Computed values

At the HSE06 on r2SCAN geometries level, an O atom (neighbours Zn at 2.03 Å (which has 4 O), Ga at 2.04 Å (5 O), In at 2.13 Å (4 O), Ga at 2.30 Å (4 O); 2.44 Å from the defect) at an O vacancy (charge +1; the missing O was bonded to 1 Ga and 2 Zn; nearest metals Ga at 1.5 Å, Zn at 2.0 Å, Zn at 2.0 Å, Ga at 2.9 Å and Ga at 3.0 Å) in melt-quenched amorphous InGaZnO₄ (quench rate 3 K/ps) (remark: not checked against measurements; a learned potential made the glass; this form is never the stable one in HSE06) shows a ¹⁷O isotropic hfcc of -82.0 MHz, a smallest-magnitude principal value of the ¹⁷O hyperfine tensor of -70.0 MHz, an intermediate-magnitude principal component of the oxygen-17 hyperfine interaction of -70.0 MHz and a largest-magnitude principal value of the ¹⁷O hyperfine tensor of -106 MHz.